According to r2SCAN meta-GGA, AlGaMgO<sub>4</sub> [P4<sub>1</sub>22, tetragonal] (remark: signs depend on the cell's orientation) has a piezoelectric charge constant (d<sub>14</sub>) of 0.0 pC/N.

At the r²SCAN+rVV10 level, Sr<sub>5</sub>Sb<sub>3</sub> [P6<sub>3</sub>/mcm, hexagonal] (remark: without LO-TO splitting) shows a highest-frequency Γ mode without LO–TO splitting of 161 cm^-1.